DFT results

Within DFT-r2SCAN, the point defect C_Zn in Se1 Zn1 (remark: the spin is unsure) is found to have a local magnetic moment on the C atom in charge state -1, within its PAW sphere of 0.10 Bohr magnetons.
The point defect C_O in hafnon (HfSiO4) was studied in DFT-r2SCAN (remark: the spin is unsure; this charge state isn't settled), where its local magnetic moment on the C atom in charge state +1, within its PAW sphere equals 0.44 Bohr magnetons and its local magnetic moment on the C atom in charge state 0, within its PAW sphere equals 0.78 Bohr magnetons.